Computed values

monoclinic sulfur (space group #12) by PBE+D3(BJ) -> min. NN distance for S 2.331 Å